DFT results

formula	symmetry	system	theory	result
(10-11) ZnRu4Ti3 surface	R-3m, no. 166	terminated by half a plane of Zn, with Ru beneath	r2SCAN	Δz of surface Zn (positive away from the slab center) -0.09 Å
Ba3ZnRu2O9	P63/mmc	(0001) surface, ending in half a plane of Zn over 3 O	r2SCAN	filled surface-state level above E_v 0.50 eV; mean in-plane tensile surface stress -0.7 N/m
(111) A15 AlMo3 surface	Pm-3n, no. 223	terminated by half a plane of Al, with 3 Mo beneath	r2SCAN	Δz of surface Al (positive away from the slab center) -0.10 Å
AuCs2Br	P4/mmm, no. 123	neutral vacancy on the Br sublattice (V(Br)), at the Br-rich extreme	r²SCAN+rVV10	unrelaxed defect formation energy 4.26 eV
LaSe2	P21/c	As on Se's site, site 4e at 0.5 0.68 0.38	DD-RSH-CAM	charge-state transition level (-1/0) referenced to the VBM 0.00 eV; charge-state transition level (-1/0) under the CBM 0.58 eV
Ca7In3O2	Cmmm	(010) surface, ending in Ca2O over CaIn	r2SCAN	electron work function 2.6 eV
(011) orthorhombic yttrium tungstate surface	Pbcn, no. 60	terminated by O (out of 3 O), with O, WO, O, O, O, 2 O (out of 3 O) and O beneath	r2SCAN	filled surface-state level above E_v 1.25 eV; mean in-plane tensile surface stress 1.0 N/m
cubic BaSnO3	Pm-3m	O migration by the vacancy mechanism, charge: -2, path: the easiest	HSE06 on a learned potential's paths	E_m 0.79 eV
zincblende indium phosphide	F-43m, no. 216	complex of the H interstitial and substitutional Mg on the In site (H(i)–Mg(In))	r2SCAN	E_bind (positive = bound) for Mg(In) (q = -1) + H(i) (q = +1) → (Mg(In)-H(i)) (q = 0) 0.63 eV
Ni0.5Zn1.5P2O7	C2/m, no. 12	random solid solution	r²SCAN+U	mixing energy per atom (ΔE_mix) -2.5 meV atom⁻¹; mixing enthalpy interaction parameter -0.073 eV per shared site; net spin magnetic moment per atom 0.00 μB per atom; mass per unit volume 4.13 g/cm³; unit-cell volume increase over the Vegard value 3.1 %
luzonite-type In0.25Ga0.75N	-	N-on-Ga antisite (N(Ga))	HSE06	charge-state transition level (0/+2) referenced to the VBM 0.90 eV; charge-state transition level (0/+2) under the CBM 1.24 eV; charge-state transition level (-1/0) referenced to the VBM 1.99 eV; charge-state transition level (-1/0) under the CBM 0.15 eV
cesium selenocyanate (CsSeCN)	Pnma, no. 62	(100) surface plane, Se-terminated, with CsC beneath	r²SCAN+rVV10	specific surface energy 0.2 J m-2